Calculated properties

When SrSb2 in Pnma is calculated with HSE, the calculated energy band gap is 0.00 eV.

We ran r²SCAN on Ti3PtSr4O12 in P4/m and found that its mass per unit volume is 6.10 g/cc.

We ran r2SCAN+rVV10 on TiSbS3 in Pnma and found that its Drude plasma energy ħΩ_p is 0.72 eV, its r.m.s. Fermi speed is 1.43 ×10⁵ m/s, its bulk resistivity × electron mean free path is 151 ×10⁻¹⁶ Ω m², its minimum plasma energy ħω_p is 0.45 eV, its largest intraband plasma frequency is 1.04 eV and its ρλ product along the best axis is 83.6 ×10⁻¹⁶ Ω m².

When GaCd2AgSe4 in I-42m is calculated with r2SCAN+rVV10, the electron mass m* in the basal (ab) plane is 0.11 m0 and the c-axis electron effective mass is 0.10 m0.

When Al3ZnIr2Ca2 in Cm is calculated with r²SCAN, the unscreened intraband plasma energy is 4.36 eV, the lowest unscreened intraband plasma energy over electric-field directions is 1.82 eV, the lowest plasmon energy is 14.69 eV, the −ε′/ε″ (633 nm) is 0.52, the solar absorptance αs (opaque) is 40 % and the luminous transmittance T_lum for a 10 nm thin film is 38 %.

We ran r²SCAN on ZnV4C2S in P-6m2 and found that its avg. Bader charge (V) is 1.32 e, its avg. Bader charge (Zn) is -0.53 e, its avg. Bader charge (C) is -1.80 e and its avg. Bader charge (S) is -1.15 e.

When RhMnZr2 in P4/mmm is calculated with r²SCAN, the formation energy is -0.40 eV per atom.

We ran r2SCAN+rVV10 on CrZrS2Br2 in Pmm2 and found that its mean atomic volume is 23.4 Å3/atom.